{"formula": "NaMgF3", "sg": "Cmcm", "measured": "NaMgF3 (perovskite, Pnma): shear modulus = 46.7 GPa (298 K, Voigt-Reuss-Hill average)", "xc": "r2SCAN+rVV10", "shear elastic modulus [GPa]": 41, "modulus of elasticity [GPa]": 104}